Calculated properties

According to Boltzmann equation in r2SCAN+U, with Mg's mass set to 240, Mo₂MgO₄ (Fd3̄m, no. 227) (temperature: 300, mass of: Mg, mass: 240.0) (remark: without scattering by spins) has a lattice thermal conductivity along the b axis at 300 K (BTE, r2SCAN+U) with the atomic mass of one element modified of 18.62 W m-1 K-1 and a r²SCAN+U Boltzmann transport lattice thermal conductivity κ_lat along c at 300 K with one element assigned a different mass of 18.62 W m-1 K-1.

At the Boltzmann equation in r2SCAN+U, with Pd's mass set to 58.7 level, Ta₂Pd₄O₉ (P3̄c1, no. 165) (temperature: 300, grain: 20, mass of: Pd, mass: 58.7) (remark: without scattering by spins) shows a lattice thermal conductivity along the b axis at 300 K (BTE, r2SCAN+U) with the atomic mass of one element modified of 6.33 W m-1 K-1, a r²SCAN+U Boltzmann transport lattice thermal conductivity κ_lat along c at 300 K with one element assigned a different mass of 5.72 W m-1 K-1 and a mean LTC at 300 K and 20 nm grain size from BTE calculations in r2SCAN with a Hubbard U correction after changing one element's atomic mass of 2.23 W m-1 K-1.

At the Boltzmann equation in r2SCAN+U, with Sb's mass set to 192.2 level, ferric antimonate (I4₁md, no. 109) (temperature: 300, mass of: Sb, mass: 192.2) (remark: without scattering by spins) shows a lattice thermal conductivity along the b axis at 300 K (BTE, r2SCAN+U) with the atomic mass of one element modified of 19.48 W m-1 K-1 and a r²SCAN+U Boltzmann transport lattice thermal conductivity κ_lat along c at 300 K with one element assigned a different mass of 22.23 W m-1 K-1.

At the Boltzmann equation in r2SCAN+U, with Ni's mass set to 24.3 level, NiMg₃O₄ (Pm3̄m, no. 221) (temperature: 300, mass of: Ni, mass: 24.3) (remark: without scattering by spins) shows a lattice thermal conductivity along the b axis at 300 K (BTE, r2SCAN+U) with the atomic mass of one element modified of 58.98 W m-1 K-1 and a r²SCAN+U Boltzmann transport lattice thermal conductivity κ_lat along c at 300 K with one element assigned a different mass of 58.98 W m-1 K-1.

At the Boltzmann equation in r2SCAN+U, with Sm's mass set to 45 level, SmCrO3 (Pnma) (temperature: 300, mass of: Sm, mass: 45.0) (remark: without scattering by spins) shows a lattice thermal conductivity along the b axis at 300 K (BTE, r2SCAN+U) with the atomic mass of one element modified of 11.47 W m-1 K-1 and a r²SCAN+U Boltzmann transport lattice thermal conductivity κ_lat along c at 300 K with one element assigned a different mass of 11.67 W m-1 K-1.

At the Boltzmann equation in r2SCAN+U, with Sn's mass set to 47.9 level, ilmenite-type manganese metastannate (temperature: 300, mass of: Sn, mass: 47.9) (remark: without scattering by spins) shows a lattice thermal conductivity along the b axis at 300 K (BTE, r2SCAN+U) with the atomic mass of one element modified of 9.87 W m-1 K-1 and a r²SCAN+U Boltzmann transport lattice thermal conductivity κ_lat along c at 300 K with one element assigned a different mass of 7.30 W m-1 K-1.

According to Boltzmann equation in r2SCAN+U, with Ca's mass set to 24.3, VNb₄CaO₁₂ (P1, no. 1) (temperature: 300, mass of: Ca, mass: 24.3) (remark: without scattering by spins) has a lattice thermal conductivity along the b axis at 300 K (BTE, r2SCAN+U) with the atomic mass of one element modified of 3.79 W m-1 K-1 and a r²SCAN+U Boltzmann transport lattice thermal conductivity κ_lat along c at 300 K with one element assigned a different mass of 2.87 W m-1 K-1.

According to Boltzmann equation in r2SCAN+U, with Nb's mass set to 180.9, chromium orthoniobate (C2/m, no. 12) (temperature: 300, mass of: Nb, mass: 180.9) (remark: without scattering by spins) has a lattice thermal conductivity along the b axis at 300 K (BTE, r2SCAN+U) with the atomic mass of one element modified of 29.13 W m-1 K-1 and a r²SCAN+U Boltzmann transport lattice thermal conductivity κ_lat along c at 300 K with one element assigned a different mass of 16.63 W m-1 K-1.

At the Boltzmann equation in r2SCAN+U, with Bi's mass set to 138.9 level, MnMgBi₂O₆ (R3, no. 146) (temperature: 300, grain: 50, mass of: Bi, mass: 138.9) (remark: without scattering by spins) shows a lattice thermal conductivity along the b axis at 300 K (BTE, r2SCAN+U) with the atomic mass of one element modified of 3.93 W m-1 K-1, a r²SCAN+U Boltzmann transport lattice thermal conductivity κ_lat along c at 300 K with one element assigned a different mass of 4.06 W m-1 K-1 and a mean LTC at 300 K and 50 nm grain size from BTE calculations in r2SCAN with a Hubbard U correction after changing one element's atomic mass of 2.16 W m-1 K-1.

According to Boltzmann equation in r2SCAN+U, with Sr's mass set to 137.3, Mn₃Sr₄O₁₀ (Cmce, no. 64) (temperature: 300, mass of: Sr, mass: 137.3) (remark: without scattering by spins) has a lattice thermal conductivity along the b axis at 300 K (BTE, r2SCAN+U) with the atomic mass of one element modified of 1.13 W m-1 K-1 and a r²SCAN+U Boltzmann transport lattice thermal conductivity κ_lat along c at 300 K with one element assigned a different mass of 1.89 W m-1 K-1.